Calculated properties

p(2×2) buckled-dimer reconstruction of clean Si(100), band of the antisymmetric C-H stretch of CH2 bonded to C and N (the higher in wavenumber of 2 such; one mode per cell) at the reacting site after the step Hf(NEtMe)4 → Hf(NEtMe)3* + NEtMe*, 1.2 nm² cell; DFT (PBEsol) (remark: the product may have lower forms); mean length of the stretching bonds: 1.111 Å
α-cristobalite SiO2(101) with 4.9 single silanols per nm², band of the symmetric N-H stretch of NH2 bonded to Hf and N (one mode per cell) at the reacting site after the step O-HfCl3* + N2H4 → O-HfCl2(NHNH2)* + HCl (earlier: HfCl4 binds at O-H and loses Cl as HCl), 1.6 nm² cell; DFT (PBEsol) (remark: the product may have lower forms); mean length of the stretching bonds: 1.026 Å